First-principles data

1. HfZrO4 in Pc, Si on Hf's site next to Sr on Hf's site, polar orthorhombic phase, Hf and Zr in alternate (001) planes, charge -1, spin 1/2, about C1 symmetry, nucleus: O with 2 Hf at 2.07 to 2.12 Å and 1 Zr at 2.15 Å, 2.56 Å from the atom with the most spin: DD-PBE0 on HSE06 geometries (remark: this charge is never the stable one) Fermi contact hyperfine coupling a_iso of ¹⁷O -8.14 MHz, electron–nuclear dipolar coupling constant T for ¹⁷O (A∥ = A_iso + 2T) -7.81 MHz, electric quadrupole interaction constant eQV_zz/h of O-17 1.60 MHz, Voronoi atomic spin population ρ 0.044 electrons
2. ZrSiO4 in I41/amd, Al on Si's site next to F on O's site, charge -1, spin 1/2, about Cs symmetry, nucleus: O with 1 Si at 1.62 Å and 2 Zr at 2.15 to 2.34 Å, 2.34 Å from the atom with the most spin: hybrid DFT (HSE06) Fermi contact hyperfine coupling a_iso of ¹⁷O 1.48 MHz, electron–nuclear dipolar coupling constant T for ¹⁷O (A∥ = A_iso + 2T) -0.63 MHz, electric quadrupole interaction constant eQV_zz/h of O-17 -3.13 MHz, η_EFG 0.70, Voronoi atomic spin population ρ 0.009 electrons, p-orbital spin population in the atom's PAW sphere -0.001 electrons
3. bixbyite indium oxide in Ia-3, no. 206, carbon dopant on an oxygen site (CO), charge +3, spin 1/2, about C1 symmetry, nucleus: O with 4 In at 2.16 to 2.24 Å, 3.35 Å from the atom with the most spin: r2SCAN on HSE06 geometries (remark: this charge is never the stable one; in a test radical the isotropic part was over 25% off the all-electron value) Fermi contact hyperfine coupling a_iso of ¹⁷O -50.7 MHz, electron–nuclear dipolar coupling constant T for ¹⁷O (A∥ = A_iso + 2T) -7.85 MHz
4. sapphire (alumina), silicon–calcium complex (SiAl–CaAl), charge +1, spin 1/2, about C1 symmetry, nucleus: O with 4 Al at 1.87 to 2.18 Å and 1 O at 2.12 Å, with the most spin: PBEsol on HSE06 geometries Fermi contact hyperfine coupling a_iso of ¹⁷O -36.0 MHz, electron–nuclear dipolar coupling constant T for ¹⁷O (A∥ = A_iso + 2T) -64.5 MHz, electric quadrupole interaction constant eQV_zz/h of O-17 -6.18 MHz, Voronoi atomic spin population ρ 0.401 electrons
5. tetragonal SrTiO3 in I4/mcm, Rh on Ti's site, charge +1, spin 1, about C1 symmetry, nucleus: O with 1 Rh at 1.86 Å, 1 Ti at 2.14 Å and 2 Sr at 2.68 to 2.75 Å, 1.86 Å from the atom with the most spin: r2SCAN on HSE06 geometries (remark: some of the distortion may be the host's own; in a test radical the isotropic part was over 25% off the all-electron value) Fermi contact hyperfine coupling a_iso of ¹⁷O -17.2 MHz, electron–nuclear dipolar coupling constant T for ¹⁷O (A∥ = A_iso + 2T) 12.1 MHz
6. argutite (germanium dioxide), palladium dopant on a germanium site (PdGe), charge -1, spin 1/2, about C2h symmetry, nucleus: O with 2 Ge at 1.84 to 1.87 Å and 1 Pd at 1.97 Å, 1.97 Å from the atom with the most spin, mean of 2 alike: DD-PBE0 on HSE06 geometries Fermi contact hyperfine coupling a_iso of ¹⁷O -16.3 MHz, electron–nuclear dipolar coupling constant T for ¹⁷O (A∥ = A_iso + 2T) -2.47 MHz, electric quadrupole interaction constant eQV_zz/h of O-17 9.04 MHz, Voronoi atomic spin population ρ 0.009 electrons
7. monoclinic IGZO (InGaZnO₄) in P2/m, no. 10, rhodium dopant on a gallium site (RhGa), Ga and Zn ordered in rows, charge -1, spin 1/2, about Cs symmetry, nucleus: O with 2 Ga at 1.87 to 2.15 Å and 2 Zn at 1.99 Å, 3.67 Å from the atom with the most spin: hybrid DFT (HSE06) Fermi contact hyperfine coupling a_iso of ¹⁷O -8.35 MHz, electron–nuclear dipolar coupling constant T for ¹⁷O (A∥ = A_iso + 2T) -1.12 MHz, electric quadrupole interaction constant eQV_zz/h of O-17 -2.57 MHz, η_EFG 0.89, Voronoi atomic spin population ρ 0.008 electrons, s-orbital spin population in the atom's PAW sphere 0.001 electrons
8. m-zirconia, silver dopant on a zirconium site (AgZr), charge +2, spin 1/2, about C1 symmetry, nucleus: O with 1 Ag at 2.02 Å and 2 Zr at 2.18 to 2.26 Å, 2.63 Å from the atom with the most spin: r2SCAN on HSE06 geometries (remark: a lower, rearranged state exists; in a test radical the isotropic part was over 25% off the all-electron value) Fermi contact hyperfine coupling a_iso of ¹⁷O -10.3 MHz, electron–nuclear dipolar coupling constant T for ¹⁷O (A∥ = A_iso + 2T) -9.97 MHz
9. monoclinic hafnium oxide in P2₁/c, no. 14, copper–tin complex (Cuᵢ–Sn_{Hf}), charge +2, spin 1/2, about C1 symmetry, nucleus: O with 1 Cu at 1.93 Å, 2 Hf at 2.14 to 2.22 Å and 1 Sn at 2.15 Å, 1.93 Å from the atom with the most spin: hybrid DFT (HSE06) Fermi contact hyperfine coupling a_iso of ¹⁷O -40.4 MHz, electron–nuclear dipolar coupling constant T for ¹⁷O (A∥ = A_iso + 2T) -15.6 MHz, electric quadrupole interaction constant eQV_zz/h of O-17 3.76 MHz, η_EFG 0.57, Voronoi atomic spin population ρ 0.085 electrons, s-orbital spin population in the atom's PAW sphere 0.005 electrons
10. beta-gallium oxide, iron–chlorine complex (FeGa–ClO), charge +1, spin 5/2, on the O site with 3 Ga at a mean 1.91 Å and the Ga site with 6 O at a mean 2.00 Å, about C1 symmetry, nucleus: O with 3 Ga at 1.88 to 2.04 Å and 1 Fe at 2.13 Å, 2.13 Å from the atom with the most spin: DD-PBE0 on HSE06 geometries Fermi contact hyperfine coupling a_iso of ¹⁷O -9.43 MHz, electron–nuclear dipolar coupling constant T for ¹⁷O (A∥ = A_iso + 2T) -2.48 MHz, electric quadrupole interaction constant eQV_zz/h of O-17 -2.09 MHz, Voronoi atomic spin population ρ 0.072 electrons
11. HfSiO4 in I41/amd, La on Hf's site next to La on Hf's site, charge 0, spin 1, about C1 symmetry, nucleus: O with 1 Si at 1.61 Å and 2 La at 2.35 to 2.39 Å, 5.57 Å from the atom with the most spin: DD-PBE0 on HSE06 geometries (remark: the defect's images may have set the spin's place) Fermi contact hyperfine coupling a_iso of ¹⁷O -12.7 MHz, electron–nuclear dipolar coupling constant T for ¹⁷O (A∥ = A_iso + 2T) -31.6 MHz, electric quadrupole interaction constant eQV_zz/h of O-17 -7.00 MHz, Voronoi atomic spin population ρ 0.389 electrons
12. rutile titanium dioxide in P4₂/mnm, no. 136, nickel dopant on a titanium site (NiTi), charge +2, spin 1, about Cs symmetry, nucleus: O with 3 Ti at 1.88 to 2.13 Å, 2.74 Å from the atom with the most spin: r2SCAN on HSE06 geometries (remark: a lower, rearranged state exists; the ground state is unsure; in a test radical the isotropic part was over 25% off the all-electron value) Fermi contact hyperfine coupling a_iso of ¹⁷O -6.60 MHz, electron–nuclear dipolar coupling constant T for ¹⁷O (A∥ = A_iso + 2T) 2.95 MHz
13. quartz (silica) in P3₂21, no. 154, cadmium dopant on a silicon site (CdSi), charge +1, spin 3/2, about C1 symmetry, nucleus: O with 1 Si at 1.67 Å and 1 Cd at 2.36 Å, 2.78 Å from the atom with the most spin, mean of 2 alike: hybrid DFT (HSE06) (remark: a lower, rearranged state exists) Fermi contact hyperfine coupling a_iso of ¹⁷O -16.1 MHz, electron–nuclear dipolar coupling constant T for ¹⁷O (A∥ = A_iso + 2T) -43.8 MHz, electric quadrupole interaction constant eQV_zz/h of O-17 -14.5 MHz, η_EFG 0.54, Voronoi atomic spin population ρ 0.877 electrons, s-orbital spin population in the atom's PAW sphere 0.013 electrons
14. wurtzite ZnO in P63mc, Mg on Zn's site next to Sn on Zn's site, charge +1, spin 1/2, about Cs symmetry, nucleus: O with 1 Sn at 2.03 Å and 3 Zn at 2.04 Å, 2.03 Å from the atom with the most spin: DD-PBE0 on HSE06 geometries (remark: probably depends on the cell's size) Fermi contact hyperfine coupling a_iso of ¹⁷O -148 MHz, electron–nuclear dipolar coupling constant T for ¹⁷O (A∥ = A_iso + 2T) -10.3 MHz, electric quadrupole interaction constant eQV_zz/h of O-17 -2.60 MHz, Voronoi atomic spin population ρ 0.082 electrons
15. MgO in Fm-3m, B on Mg's site next to N on O's site, charge -1, spin 1/2, about Cs symmetry, nucleus: O with 5 Mg at 1.97 to 2.08 Å, 2.4 Å from the atom with the most spin, mean of 2 alike: r2SCAN on HSE06 geometries (remark: this charge is never the stable one; in a test radical the isotropic part was over 25% off the all-electron value) Fermi contact hyperfine coupling a_iso of ¹⁷O -56.4 MHz, electron–nuclear dipolar coupling constant T for ¹⁷O (A∥ = A_iso + 2T) -5.81 MHz
16. cubic yttrium oxide in Ia-3, no. 206, vacancy–aluminum complex (VO–AlY), charge +1, spin 1/2, on the Y site with 6 O at a mean 2.28 Å, about C1 symmetry, nucleus: O with 1 Al at 1.87 Å and 3 Y at 2.37 to 2.53 Å, 2.37 Å from the atom with the most spin: hybrid DFT (HSE06) Fermi contact hyperfine coupling a_iso of ¹⁷O -14.7 MHz, electron–nuclear dipolar coupling constant T for ¹⁷O (A∥ = A_iso + 2T) -2.20 MHz, electric quadrupole interaction constant eQV_zz/h of O-17 -2.61 MHz, η_EFG 0.16, Voronoi atomic spin population ρ 0.040 electrons, s-orbital spin population in the atom's PAW sphere 0.002 electrons
17. hexagonal La2O3 in P-3m1, Sn on La's site, charge -2, spin 1/2, about C1 symmetry, nucleus: O with 5 La at 2.39 to 2.88 Å, 3.38 Å from the atom with the most spin: DD-PBE0 on HSE06 geometries (remark: this charge is never the stable one) Fermi contact hyperfine coupling a_iso of ¹⁷O -8.55 MHz, electron–nuclear dipolar coupling constant T for ¹⁷O (A∥ = A_iso + 2T) -2.34 MHz, electric quadrupole interaction constant eQV_zz/h of O-17 1.52 MHz, Voronoi atomic spin population ρ 0.022 electrons